DFT results

compound	space group	case	method	remark	result
monoclinic ordered In0.125Al0.875N	Cm	Si_Al defect, ordered alloy, Wyckoff position 4b coordinated by 4 N atoms at 1.89 Å on average, using elemental reservoirs	r²SCAN with HSE06 band edges	not checked against measurements	formation energy with Fermi level in mid gap 0.28 eV; most stable charge with Fermi level in mid gap 1 e
zinc-blende GaAs	F-43m	interstitial K, with the pure elements as reservoirs	rev-vdW-DF2 with HSE06 band edges	a lower state may be missing; not checked against measurements	formation energy with Fermi level in mid gap 2.31 eV; most stable charge with Fermi level in mid gap 1 e
zincblende InAs	-	Mg_i defect, using elemental reference phases for the atomic chemical potentials	r²SCAN+rVV10 with HSE06 band edges	a lower state may be missing; not checked against measurements	formation energy with Fermi level in mid gap -0.50 eV; most stable charge with Fermi level in mid gap 2 e
3C-SiC	F-43m	Co on Si's site, with the pure elements as reservoirs	HSE	a hybrid suits this metal reservoir poorly; not checked against measurements	formation energy with Fermi level in mid gap 4.15 eV; most stable charge with Fermi level in mid gap 0.00 e; formation energy with Fermi level at valence band top (charge +1) 3.15 eV; formation energy with Fermi level at valence band top (charge 0) 4.15 eV; formation energy with Fermi level at valence band top (charge -1) 5.43 eV; formation energy with Fermi level at valence band top (charge -2) 7.37 eV